Simulation summary

Calculations on a sheet of BiSb3Te3Se3 with PET-OMat-S+D3(BJ) (machine-learned potential) yield an alloy formation energy referenced to the corresponding BiSb₃Te₆ and BiSb₃Se₆ sheets of 9.312 meV/atom.